Crystal  System  Theory  Remark  Result
amorphous HfO2 with 6.7×10¹⁴ OH/cm²  reaction O-H* + Hf(MeCp)2Me2 → O-Hf(MeCp)2Me* + CH4 (Hf(MeCp)2Me2 = dimethylbis(methylcyclopentadienyl)hafnium) at a full inhibitor layer of butanethiol (bound by BuSH + OH* → C4H9S* + H2O; 3.3 per nm²), less one molecule per cell,, 1.19 nm² of surface per supercell  optB88-vdW//r2SCAN+rVV10  not checked against measurements; one patch of a glass that a learned potential made  ETS − E(separated reactants) -0.69 eV; barrier height measured from the adsorbed state 0.48 eV; inhibitor-induced shift in transition-state energy (inhibited minus uninhibited surface, each at its best site) -0.10 eV; ΔE_rxn (separated reactants → adsorbed products) -2.92 eV; overall reaction energy, separated reactants to separated products -2.83 eV
clean Ru(0001) surface  reaction Ru(EtCp)2 → C14H17Ru* + H* (by C-H scission; Ru(EtCp)2 = bis(ethylcyclopentadienyl)ruthenium) at a full inhibitor layer of methoxytrimethylsilane (bound by SiMe3(OMe) → SiC4H11O* + ½ H2; 2.5 per nm²), less one molecule per cell,, 1.57 nm² of surface per supercell  r2SCAN+rVV10  not checked against measurements; a higher saddle may lie on the way  ETS − E(separated reactants) -0.21 eV; barrier height measured from the adsorbed state 0.90 eV; inhibitor-induced shift in transition-state energy (inhibited minus uninhibited surface, each at its best site) 2.08 eV
a-Si3N4 surface bearing 4.3 NH2 groups and 4.3 NH groups per nm²  reaction Ru(tmm)(CO)3 → Ru(tmm)(CO)2* + CO (Ru(tmm)(CO)3 = tricarbonyl(trimethylenemethane)ruthenium) at a full inhibitor layer of methanesulfonic acid (bound by MeSO3H + NH2* → CH3SO3* + NH3; 3.4 per nm²), less one molecule per cell,, 1.16 nm² of surface per supercell  HSE06-D3(BJ)//r2SCAN+rVV10  not checked against measurements; an unconfirmed saddle; its edge-sharing tetrahedra may be unusually reactive; one patch of a glass that a learned potential made; the slab has a lower form  ETS − E(separated reactants) 1.26 eV; barrier height measured from the adsorbed state 1.97 eV; inhibitor-induced shift in transition-state energy (inhibited minus uninhibited surface, each at its best site) 0.42 eV
amorphous SiOCN with 11 at.% H (Si40O40N18C10H14 model)  reaction Si-N + HCl → Si-Cl + H-N of one molecule with one Si-N bond, single bond of length 1.69 Å chosen for a low saddle-point energy, nearest neighbours 2 O and 2 N for the attacked Si, 1 H and 2 Si for the leaving N, angles to the bond at the latter 117° and 135°  r2SCAN on r2SCAN+rVV10 geometries  barely checked against measurements; the glass is a bond-switching model; probably about 0.2 eV too low, to judge by coupled cluster on molecules; the highest of 2 saddles; the attacked bond doesn't fully break; a higher saddle may lie on the way  transition-state energy relative to the gas-phase molecule and pristine glass 0.52 eV; reaction barrier measured from the molecule's most stable state beside the bond 0.81 eV
Cu2O(100) with a bridging OH density of 5.6 nm⁻², as a model of the native oxide on Cu  reaction O-H* + HfI4 → O-HfI3* + HI, 1.43 nm² of surface per supercell  optB88-vdW//r2SCAN+rVV10  r2SCAN+rVV10 missed its lab check on barriers  ETS − E(separated reactants) -0.67 eV
amorphous GeS2  reaction Ge-S + H2O → Ge-OH + H-S of one molecule with one Ge-S bond, at one 2.26 Å bond picked as typical, with the attacked Ge bonded to 4 S, and the leaving S to 2 Ge at an angle of 82° to the bond  rev-vdW-DF2 on r2SCAN+rVV10 geometries  barely checked against measurements; a learned potential made the glass; probably about 0.2 eV too low, to judge by coupled cluster on molecules  transition-state energy relative to the gas-phase molecule and pristine glass 0.76 eV; reaction barrier measured from the molecule's most stable state beside the bond 0.77 eV
clean Mo(110) surface  reaction Mo(C6H6)2 → C12H11Mo* + H* (by C-H scission) at a full inhibitor layer of butanethiol (bound by BuSH → C4H9S* + ½ H2; 5.9 per nm²), 1.54 nm² of surface per supercell  rev-vdW-DF2//r2SCAN+rVV10  not checked against measurements; a structure isn't fully relaxed; from a constrained structure, not a true saddle; the inhibitors move aside, over an unknown barrier  ETS − E(separated reactants) 6.71 eV; inhibitor-induced shift in transition-state energy (inhibited minus uninhibited surface, each at its best site) 9.64 eV
amorphous SiO2 with 4.1 OH per nm²  reaction O-[C3H9Si]* + MoO2Cl2 → O-MoOCl2(O[C3H9Si])* at a full inhibitor layer of (dimethylamino)trimethylsilane (bound by SiMe3(NMe2) + H* → SiC3H9* + C2H7N; 2.8 per nm²), 1.45 nm² cell  r2SCAN+rVV10  not checked against measurements; an unconfirmed saddle; one patch of a glass that a learned potential made; the slab has a lower form  ETS − E(separated reactants) 0.93 eV; barrier height measured from the adsorbed state 1.38 eV
Si(100)-(2×1), with one H on each dimer atom  reaction [C4H9O3P]H* + Hf(NMe2)4 → [C4H9O3P]Hf(NMe2)3* + HNMe2 (Hf(NMe2)4 = tetrakis(dimethylamido)hafnium) at a full inhibitor layer of butylphosphonic acid (bound by BuPO3H2 + H* → PC4H10O3* + H2; 5.1 per nm²), less one molecule per cell,, 1.18 nm² cell  r2SCAN+rVV10  not checked against measurements  ETS − E(separated reactants) 0.53 eV; barrier height measured from the adsorbed state 1.21 eV; ΔE_rxn (separated reactants → adsorbed products) -0.32 eV; overall reaction energy, separated reactants to separated products -0.65 eV
clean Cu(111) surface  reaction MoO2Cl2 → MoO2Cl* + Cl* at a full inhibitor layer of acetylacetone (enol) (bound by Hacac → C5H7O2* + ½ H2; 2.7 per nm²), 1.48 nm² of surface per supercell  r2SCAN+rVV10  not checked against measurements; from a constrained structure, not a true saddle; the inhibitors move aside, over an unknown barrier; the top may be a constrained point on the way into the layer  ETS − E(separated reactants) -0.66 eV; inhibitor-induced shift in transition-state energy (inhibited minus uninhibited surface, each at its best site) 0.71 eV
clean W(110) surface  reaction MoCl5 → MoCl5* (between the inhibitors) at a full inhibitor layer of ethanol (bound by EtOH → C2H5O* + ½ H2; 6.7 per nm²), less one molecule per cell,, 1.48 nm² of surface per supercell  r2SCAN+rVV10  not checked against measurements; the inhibitors move aside, over an unknown barrier; the reference layer relaxed to a lower form; the top may be a constrained point on the way into the layer  ETS − E(separated reactants) -1.59 eV
clean TiN(100)  reaction [CH3O]* + Ru(EtCp)(dmpd) → dmpd* + [CH3O]Ru(EtCp) (Ru(EtCp)(dmpd) = (2,4-dimethylpentadienyl)(ethylcyclopentadienyl)ruthenium) at a full inhibitor layer of trimethoxy(propyl)silane (bound by Si(nPr)(OMe)3 → SiC5H13O2* + CH3O*; 1.7 per nm²), less one molecule per cell,, 1.78 nm² of surface per supercell  r2SCAN+rVV10  not checked against measurements; from a constrained structure, not a true saddle; its electronic state is in doubt  ETS − E(separated reactants) 1.24 eV; barrier height measured from the adsorbed state 2.31 eV